Calculated properties

Calculations on the (100) surface of V2RuCoGe2 (Pmn21) (7.6 Å film) with DFT (PBEsol) yield a DOS within ~0.2 eV of EF of 0.905 states/eV per atom.
With r2SCAN+SOC, we obtain for the (100) surface of YRu2P2 (I4/mmm) (10.0 Å film) a DOS within ~0.2 eV of EF of 0.456 states/eV per atom.
With rVV10, we obtain for monoclinic InGaNSb (Cm) (remark: doubtful) a DOS within ~0.2 eV of EF of 0.255 states/eV per atom.
With r2SCAN meta-GGA, we obtain for the (11-20) face of trigonal CoNiCu (P3m1) (4.9 Å thick layer) a DOS within ~0.2 eV of EF of 0.842 states/eV per atom, a spin polarization P close to the Fermi level of -59.03 % and a maximum local spin moment of 2.023 μ_B.
With DFT (PBEsol), we obtain for the (001) face of monoclinic Cu3Al2 (C2/m) (4.3 Å thick layer) a DOS within ~0.2 eV of EF of 0.441 states/eV per atom.
With DFT-LDA, we obtain for the (100) face of orthorhombic Si2CGe (Pmn21) (5.2 Å thick layer) a DOS within ~0.2 eV of EF of 0.453 states/eV per atom.
Calculations on the (110) face of orthorhombic ordered W0.5Mo0.5N (Pmm2) (7.0 Å thick layer) with DFT (PBEsol) yield a DOS within ~0.2 eV of EF of 0.598 states/eV per atom.
With DFT (PBE), we obtain for the (11-20) face of hexagonal TiTaSi2 (P-6m2) (8.7 Å thick layer) a DOS within ~0.2 eV of EF of 0.644 states/eV per atom.